Computed values

HSE06 ΔSCF on r2SCAN geometries run on monoclinic hafnium oxide, nearest-neighbor Sr_Hf–F_i pair, charge -3, atom: Sr with 7 O at 2.31 to 2.52 Å and 1 F at 2.48 Å, part of the defect (remark: such values missed their lab check, which had only other elements) finished: Sr 3d core-level binding energy shift relative to substitutional Sr on the Hf site in charge state -2 = 0.10 eV
r2SCAN ΔSCF run on tetragonal strontium titanate, Na_Sr defect, charge -1, atom: Sr with 12 O at 2.65 to 2.88 Å, 3.9 Å from the defect (remark: such values missed their lab check, which had only other elements) finished: Sr 3d core-level binding energy shift from the defect-free crystal = 0.05 eV, Sr 3d BE shift due to initial-state effects, relative to the perfect lattice = 0.05 eV, final-state relaxation contribution to the Sr 3d BE shift from the perfect-lattice value = 0.00 eV
r2SCAN ΔSCF run on hexagonal lanthanum oxide, nearest-neighbor Hf_La–Sr_La pair, charge 0, on the O site with 4 La at 2.37 to 2.45 Å, atom: Sr with 7 O at 2.43 to 3.02 Å, part of the defect (remark: such values missed their lab check, which had only other elements) finished: Sr 3d core-level binding energy shift relative to substitutional Sr on the La site in charge state -1 = 0.33 eV, Sr 3d initial-state CLS vs. Sr_La (q = -1) = 0.32 eV, final-state contribution to the Sr 3d core-level shift relative to Sr on the La site in charge state -1 = 0.01 eV